Simulation summary

[PBEsol] Mo2IrAl9 (space group P312): C33 = 275.6 GPa, C44 = 95.35 GPa, Poisson's ratio (Hill) = 0.260, longitudinal wave velocity of the polycrystalline aggregate = 6.630 km/s, shear sound speed (polycrystalline) = 3.777 km/s, ΘD (elastic) = 508.0 K
[rVV10] TiZrTaS6 (space group P3m1): C33 = 50.00 GPa, C44 = 12.63 GPa, Poisson's ratio (Hill) = 0.237
[PBEsol] LuNiZn4 (space group P-6m2): C33 = 217.8 GPa, C44 = 60.25 GPa, polarization-averaged intraband plasma energy = 4.820 eV, ħω_p,ab = 4.483 eV, c-axis Drude plasma frequency = 5.431 eV, ρ × λ (directional average) = 11.95 10⁻¹⁶ Ω m²
[N12] TaSi2C3 (space group P3m1): C33 = 449.4 GPa, C44 = 43.08 GPa, Poisson's ratio (Hill) = 0.318, longitudinal wave velocity of the polycrystalline aggregate = 7.201 km/s, shear sound speed (polycrystalline) = 3.720 km/s, ΘD (elastic) = 553.9 K
[vdW-DF2] ScZr2 (space group I4/mmm): C33 = 96.89 GPa, C44 = 36.46 GPa, Poisson's ratio (Hill) = 0.343, longitudinal wave velocity of the polycrystalline aggregate = 4.578 km/s, shear sound speed (polycrystalline) = 2.238 km/s, ΘD (elastic) = 257.9 K
[PBEsol] ScZr4TaSi4 (space group P4/m): C33 = 212.6 GPa, C44 = 118.8 GPa, Poisson's ratio (Hill) = 0.231, longitudinal wave velocity of the polycrystalline aggregate = 6.434 km/s, shear sound speed (polycrystalline) = 3.805 km/s, ΘD (elastic) = 481.2 K
[rVV10] Tl2Ga2S3Te (space group P3m1): C33 = 42.03 GPa, C44 = 7.19 GPa, Poisson's ratio (Hill) = 0.302
[PBEsol] BaRuGa3 (space group I4mm): C33 = 51.83 GPa, C44 = 13.94 GPa, polarization-averaged intraband plasma energy = 3.074 eV, ħω_p,ab = 3.090 eV, c-axis Drude plasma frequency = 3.041 eV, ρ × λ (directional average) = 21.66 10⁻¹⁶ Ω m²